Computed values

The reaction Si-H* + SiH3(NiPr2) → Si-NiPr2* + SiH4 (ligand's swap with surface hydrogen) on H/Si(100)-(2×1) with one H at each end of every dimer (in-plane supercell area of 1.18 nm²) was studied in rev-vdW-DF2//r²SCAN+rVV10 (remark: not checked against measurements; a higher saddle may lie on the way), where its E_act (adsorbed reactants → TS) equals 1.58 eV, its transition-state energy relative to the separated reactants equals 1.09 eV, its E(TS) − E(adsorbed products) equals 0.99 eV and its overall energy barrier including desorption (largest rise from any state to a subsequent one) equals 1.58 eV. An O atom (bonded to 2 In and 1 Ga; 3.12 Å from the defect) at interstitial H (charge -1; as a hydroxyl; nearest metals Ga at 2.3 Å, Ga at 2.5 Å, Ga at 2.5 Å, Ga at 2.6 Å and In at 3.0 Å) in amorphous In-Ga oxide (In:Ga = 1:2) was studied in HSE06 on r²SCAN geometries (remark: such values missed their lab check; a learned potential made the glass; metals trap two of the electrons, and in HSE06 such forms are almost never as stable as charge +1; includes a lasting rearrangement of the glass), where its C_Q(¹⁷O) equals 4.19 MHz. Within r²SCAN on HSE06 geometries, Hf on Al's site next to interstitial H in theta-Al2O3 in C2/m (charge +1, spin 1/2, on the Al site with 6 O at a mean 1.93 Å, about Cs symmetry, nucleus: O with 1 H at 1.09 Å and 3 Al at 1.83 to 2.01 Å, 1.09 Å from the atom with the most spin) (remark: this charge is never the stable one) is found to have an electric quadrupole interaction constant eQV_zz/h of O-17 of -3.77 MHz and a net unpaired spin inside the atomic Voronoi polyhedron of 0.127 electrons. The La-F pair (La_Zr–F_O) in ordered Hf0.5Zr0.5O2 in Pc (polar orthorhombic phase, Hf and Zr in alternate (001) planes, charge +1, spin 1/2, on the O site with 2 Hf and 1 Zr at a mean 2.11 Å, about C1 symmetry, nucleus: F with 2 Hf at 2.11 to 2.19 Å and 1 La at 2.47 Å, part of the defect, 3.42 Å from the atom with the most spin) was studied in r²SCAN on HSE06 geometries (remark: a lower, rearranged state exists), where its net unpaired spin inside the atomic Voronoi polyhedron equals 0.000 electrons.